formula	symmetry	case	expt.	method	remark	result
rock-salt ScS	Fm-3m	(110) surface, 5.5 Å film	-	PBEsol	-	DOS within ~0.2 eV of E_F 0.637 states/eV per atom
ZrCo3B2	P6/mmm	-	-	PBEsol	-	DOS within ~0.4 eV of E_F 0.568 states/eV per atom
Ni2O3	R-3c	-	-	SevenNet-0 (machine-learned potential)	-	volume per atom 9.5 A^3/atom
(001)-oriented MgO surface	-	10.5-Å-thick slab	MgO (Fm-3m): ionisation energy 9.1 eV (UPS)	PBE	-	ionization potential 5.02 eV
WVC	P3m1	-	-	r2SCAN	-	a 2.972 Å; c-axis lattice parameter 4.567 Å; theoretical density 11.73 g/cm^3; average nearest-neighbor distance 2.057 Å; average nearest-neighbor distance around W (CN = 3) 2.118 Å
SbP2	P21/m	-	-	PBE+D3(BJ)	-	mean interlayer spacing ⟨d⟩ 3.943 Å
Ba2HfZrSO5	Imma	-	-	PBE	-	theoretical density 6.512 g/cm^3; average nearest-neighbor distance 2.303 Å; a 8.421 Å; b 8.450 Å; c-axis lattice parameter 9.409 Å; average nearest-neighbor distance around O (CN = 2) 2.118 Å
CaMgGe4O10	P1	-	-	PBE	-	formation energy from the elements -1.98 eV/atom
ordered In0.5Ga0.5Se0.5Te0.5	R3m	-	-	LDA	-	volume per atom 28.5 A^3/atom
Al5AsSb4	R3m	-	-	PET-OMat-S (machine-learned potential)	-	modulus of rigidity (Hill average) 29.22 GPa; aggregate Young's modulus Y (VRH) 73.66 GPa; C11 94.52 GPa; C12 31.81 GPa; C13 26.02 GPa; C33 104.5 GPa
(010)-oriented Fe5Co surface	Cmmm	4.0-Å-thick slab	-	PBE	-	electron work function 4.78 eV
Mg2Cd4Se3Te3	P3m1	Sb substituting for Cd (site 2 of 4), 1 in 12	-	vdW-DF-cx	doubtful: it includes the strain energy of another functional's geometry	energy of substitution 2.19 eV
ordered CdS0.25Se0.25Te0.5	R3m	antimony at the tellurium position (site 2 of 2), substituted fraction x = 1/8	-	LAK	doubtful: the moment doesn't fit the electron count, so bands are partly filled on this k-mesh	net spin magnetic moment per cell 0.769 μ_B; max. atomic spin moment m_s 0.179 μ_B
Nb2Cd3SbP3	R3m	-	-	LAK	doubtful: it includes the strain energy of another functional's geometry	mixing energy relative to Nb2Cd3P4 and Nb2Cd3Sb4 in the P-43m structure -9.025 meV atom⁻¹
Sn2SeS3	-	sheet	-	PBEsol	-	electron affinity 5.36 eV
Pd2InSb	P4/mmm	neutral antisite palladium on the indium sublattice, 32-atom simulation cell	-	PBEsol	-	DOS within ~0.4 eV of E_F 0.411 states/eV per atom
θ-Al2O3	C2/m	gallium at the aluminum position (6-fold site), substituted fraction x = 1/12	undoped Al2O3 (θ, C2/m): band gap 7.4 eV	HSE06@PBE	-	calculated max. energy gap near E_F 5.937 eV; calculated ε(lowest unoccupied) − ε(highest occupied) 5.937 eV
ordered In0.5Sc0.25Al0.25N	P2/m	-	-	PBE	-	B_0 186 GPa
Bi2In2As3Br3	-	sheet	-	rVV10	doubtful	electron affinity 5.21 eV
AlBSb2	R3m	gallium at the aluminum position, substituted fraction x = 1/7	-	PET-OMat-S (machine-learned potential)	-	energy of substitution -0.07 eV
In2GaS3	-	sheet	-	PBE0@PBE	doubtful	electron affinity 3.89 eV
LaYTa2O8	C2	neutral Ta vacancy (site 2 of 2), 24-atom cell, from the pure elements	-	MACE-MPA-0 (machine-learned potential)	-	defect formation enthalpy ΔH_f 12.61 eV
(100)-oriented AlMo surface	Cmmm	9.9-Å-thick slab	-	PBEsol	doubtful	DOS within ~0.2 eV of E_F 0.827 states/eV per atom
(100)-oriented Ga2AlBi3 surface	I-4m2	9.0-Å-thick slab	-	PBEsol	-	calculated direct band gap 0.172 eV
CoPtSi4	P4/mmm	-	-	PBEsol	-	DOS within ~0.4 eV of E_F 0.237 states/eV per atom
(11-20)-oriented In2CS surface	R3m	5.8-Å-thick slab	-	PBE	-	calculated direct band gap 0.406 eV
Li2Mg3As2Se	P4/mmm	-	-	PET-OMat-S (machine-learned potential)	-	modulus of rigidity (Hill average) 24.59 GPa; aggregate Young's modulus Y (VRH) 63.56 GPa; C11 85.61 GPa; C12 49.89 GPa; C13 24.39 GPa; C33 92.39 GPa
(010)-oriented ordered LiTa0.5Nb0.5O3 surface	Amm2	6.6-Å-thick slab	-	HSE06@PBE	-	electron affinity 3.05 eV
(10-10)-oriented wurtzite InP surface	P63mc	14.2-Å-thick slab	InP (F-43m): surface energy 0.86 J/m² ((110) face, fracture surface energy)	PET-OMAD-S (machine-learned potential)	-	specific surface energy 0.61 J/m^2
(100)-oriented Ba2PdO3 surface	Immm	7.7-Å-thick slab	-	PET-MAD-S 1.6 (machine-learned potential)	-	specific surface energy 1.07 J/m^2
Bi2O2Se	I4/mmm	neutral Bi vacancy, 25-atom cell	-	PBE	doubtful: the moment doesn't fit the electron count, so bands are partly filled on this k-mesh	calculated max. energy gap near E_F 1.008 eV; calculated ε(lowest unoccupied) − ε(highest occupied) 0.000 eV
W2S3Se	P3m1	neutral W-on-Se antisite, 24-atom cell	-	rev-vdW-DF2	-	mean radial displacement of the defect's first coordination shell (positive outward) -0.061 Å; largest displacement magnitude among host-lattice atoms 0.066 Å